First-principles data

rev-vdW-DF2 gives Al(N(CH3)2)2 adsorbed on Al/Rh-terminated RhAl(110) precovered with 11.9 Al per nm² (1.01 nm² cell) a Δφ on adsorption of -1.33 eV and a highest harmonic vibrational frequency of the adsorbate of 2991 cm-1.